At the DFT-HSE06 level, Na2 O13 Ti6 (C2/m, No. 12) shows a theoretical band gap of 4.70 eV. As measured, Na2 O13 Ti6 (C2/m) has a band gap of 3.5 eV (powder).